Simulation summary

monoclinic Y₂ThRu₆ in C2/c, #15 | PBEsol | density 10.69 g/cm^3 | electronic density of states at the Fermi level N(EF) 0.97 per eV per atom